{"formula": "Sc3AlN4(010) surface", "sg": "C2/m, monoclinic", "case": "4.6 Å thick film", "xc": "optB88-vdW", "IP [eV]": 3.5}
{"formula": "HfTiB4", "sg": "P6/mmm, hexagonal", "case": "neutral vacancy on the B sublattice (VB), periodic cell with 24 atoms", "xc": "r2SCAN", "electronic density of states near the Fermi level (within about 0.4 eV) [states/eV per atom]": 0.235}